The point defect Al_Si (site 2 of 3) in Ge4Si3Sn3 in Cm (on 1 of 9 sublattice sites) was studied in r²SCAN (remark: doubtful: the k-mesh, or the interpolation on it, may be too coarse), where its substitution energy equals 0.2 eV.